Calculated properties

Task: estimate the PBE result for Heusler MnNi2Ge in Fm-3m (-1.5% uniaxial strain along [001]).
Answer: magnetic moment 0.95 μB per atom